Simulation summary

[harmonic transition-state theory on optB88-vdW//rev-vdW-DF2] surface reaction Al(CH3)2F_ads → Al(CH3)2_ads + F_ads on single-crystal Rh(100) (remark: the same calculation in rev-vdW-DF2 missed its lab check on barriers; only an estimate, as no saddle converged; a reactant or product has no intact minimum): log10(k_rev/s⁻¹) at 300 °C, per site at unit coverages = 10.4
[harmonic transition-state theory on optB88-vdW//rev-vdW-DF2] decomposition of CoCl2* to CoCl* + Cl* on the Co/Si termination of CoSi(100) in the presence of preadsorbed cobalt (20.5 atoms/nm²), slab cell with a surface area of 1.17 nm² (remark: the same calculation in rev-vdW-DF2 missed its lab check on clean surfaces' barriers): log10(k_rev/s⁻¹) at 300 °C, per site at unit coverages = 11.1, base-10 logarithm of the reactive sticking coefficient at 300 °C = 0.0
[harmonic transition-state theory on RPBE//rev-vdW-DF2] dissociation of adsorbed H2O2 into 2 adsorbed OH on Mo(110) at a Cp precoverage of 2.3 nm⁻², slab cell with a surface area of 1.75 nm² (remark: no saddle, as the path falls straight to the products; may be too fast, as any rise to the separated fragments isn't counted; a reactant or product has no intact minimum): log10(k_rev/s⁻¹) at 300 °C, per site at unit coverages = -25.7
[harmonic transition-state theory on r2SCAN+rVV10//rev-vdW-DF2] H2 dissociation (H2* → 2 H*) on Ru(10-15) with 2.4 preadsorbed acac ligands per nm², 1.69 nm² cell, acac: acetylacetonate (remark: the same calculation in rev-vdW-DF2 missed its lab check on clean surfaces' barriers): log10(k_rev/s⁻¹) at 300 °C, per site at unit coverages = 8.0, decadic logarithm of the reactive sticking coefficient at 300 °C in the absence of blocking by the layer = 0.0